DFT results

DFT (PBEsol) predicts that Ag2Sb2MnSe6 in C2 (C2 atomic arrangement with 44% mixed pairs) has an enthalpy of formation of -0.22 eV/atom.
r2SCAN meta-GGA gives CuBi2O6 in C2 a calculated bandgap energy of 0.00 eV.
PBE0 predicts that SrScAgTe3 in C2/m has a calculated minimum direct band gap of 1.736 eV.
DFT (PBEsol) gives Nb3Pd in Pm-3n a ν_VRH of 0.333, a polycrystalline P-wave velocity of 5.662 km/s, a shear sound speed (polycrystalline) of 2.835 km/s and a Debye temperature ΘD from the average sound velocity of 368.8 K.